Calculated properties

## indium(I) bromide, freestanding sheet
DFT-PBE results
electron affinity χ: 2.6 eV

## InBi₂SbTe₆, freestanding sheet, biaxial strain ε_∥ = +1.5%
DFT-PBE results
remark: doubtful
electron affinity χ: 4.9 eV

## ZrTiSeS3O2, sheet
DFT (LDA) results
remark: doubtful
electron affinity χ: 4.8 eV

## Ga₆Te₃SeS₂, freestanding sheet
HSE06@PBE results
remark: doubtful
electron affinity χ: 3.7 eV

## germanium phosphide, freestanding sheet
DFT-PBEsol results
electron affinity χ: 4.2 eV

## tungsten ditelluride, freestanding sheet, biaxial strain ε_∥ = +2%
DFT-PBEsol results
electron affinity χ: 3.8 eV

## Sb4Se3Te3, sheet, +3% biaxial strain in its plane
rSCAN results
electron affinity χ: 5.2 eV

## HgGeSe₂, freestanding sheet
DFT-PBEsol results
remark: doubtful
electron affinity χ: 5.4 eV

## zirconium diselenide, freestanding sheet, uniaxial strain of +1.5% in the sheet plane, transverse to the shortest primitive vector
DFT-PBE results
electron affinity χ: 5.1 eV

## ZrSSe, freestanding sheet
DFT (r2SCAN) results
remark: doubtful
electron affinity χ: 5.1 eV

## GeSb2Te4, sheet
DFT-PBE results
remark: doubtful
electron affinity χ: 4.1 eV

## ordered SnS₀.₅Se₁.₅, freestanding sheet
DFT-PBE results
electron affinity χ: 5.3 eV

## ScGe₂SbSe₅, freestanding sheet
DFT-PBEsol results
remark: doubtful
electron affinity χ: 4.2 eV

## ordered Hf₀.₅Zr₀.₅S₀.₇₅Se₁.₂₅, freestanding sheet
DFT (r2SCAN) results
electron affinity χ: 5.2 eV

## ordered Bi₂Se₀.₅Te₂.₅, freestanding sheet, -1% uniaxial strain along the shortest lattice vector
PBEsol+D3 results
remark: doubtful
electron affinity χ: 4.7 eV

## Bi₂SeS₂, freestanding sheet
hybrid DFT (HSE06) results
electron affinity χ: 3.7 eV

## ordered InTe₀.₅Se₀.₅, freestanding sheet, uniaxial strain of -2% in the sheet plane, transverse to the shortest primitive vector
DFT-PBEsol results
remark: doubtful
electron affinity χ: 4.1 eV

## tin monosulfide, freestanding sheet, biaxial strain ε_∥ = -1.5%
DFT (LDA) results
electron affinity χ: 3.5 eV

## copper(II) chloride, freestanding sheet, uniaxial strain of +3% in the sheet plane, transverse to the shortest primitive vector
DFT-PBE results
remark: doubtful
electron affinity χ: 6.4 eV

## ordered In₀.₅Ga₀.₅S, freestanding sheet
hybrid DFT (HSE06) results
remark: doubtful
electron affinity χ: 4.0 eV

## magnesium chloride, freestanding sheet
DFT (LDA) results
electron affinity χ: 2.3 eV

## HfPtSe4, sheet
DFT-PBE results
electron affinity χ: 4.6 eV

## In3Al2GaSe4Te2, sheet, +1.5% uniaxial strain along a shortest lattice vector
DFT-PBEsol results
electron affinity χ: 4.1 eV

## SnSe, sheet
RPBE results
electron affinity χ: 3.2 eV

## ordered WSe₁.₅S₀.₅, freestanding sheet
HSE06@PBE results
remark: doubtful
electron affinity χ: 3.1 eV

## lead(II) oxide, freestanding sheet, ΔL/L_0 = +2.4% along the in-plane direction orthogonal to a shortest lattice vector, other dimensions clamped
DFT (r2SCAN) results
electron affinity χ: 1.8 eV

## GaIn₅Se₆, freestanding sheet, biaxial strain ε_∥ = +1.2%
DFT (LDA) results
remark: doubtful
electron affinity χ: 4.6 eV

## GeSSe, sheet
DFT-PBE results
remark: doubtful
electron affinity χ: 5.9 eV

## Ga4SeS3, sheet, +1.6% uniaxial strain in its plane, at right angles to a shortest lattice vector
DFT (r2SCAN) results
remark: doubtful
electron affinity χ: 3.8 eV

## ZnGeBr₆, freestanding sheet
DFT-PBE results
electron affinity χ: 5.5 eV

## ordered MoSe₀.₅S₁.₅, freestanding sheet, biaxial strain ε_∥ = -0.8%
HSE03 results
remark: doubtful
electron affinity χ: 3.6 eV

## GeTaVS₆, freestanding sheet
hybrid DFT (HSE06) results
electron affinity χ: 5.3 eV